First-principles data

compound & symmetry & functional & result \\
\hline
K₂Pt₃TiCl₁₂ & P1̄, no. 2 & hybrid DFT (HSE06) & theoretical Eg (direct) 2.77 eV; theoretical band gap in the presence of spin-orbit coupling 2.59 eV \\
Ni₂Sc₂O₅ & P3̄m1, no. 164 & r²SCAN+U & theoretical Eg (direct) 3.97 eV \\
FeGeS₂ & C2/c, no. 15 & r²SCAN+rVV10 & theoretical Eg (direct) 0.41 eV \\
BaMn₃FeF₁₁ & P6₃, no. 173 & hybrid DFT (HSE06) & theoretical Eg (direct) 2.46 eV \\